- hexagonal La-Au-Ga compound LaAu₆Ga₄ (P6̄m2, hexagonal): r²SCAN partial DOS of La 5d states at E_F per eV and La atom 0.85, partial DOS of La 4f states at E_F per eV and La atom 0.089, partial DOS of Au 5d states at E_F per eV and Au atom 0.10, partial DOS of Ga 4s states at E_F per eV and Ga atom 0.074, partial DOS of Ga 4p states at E_F per eV and Ga atom 0.36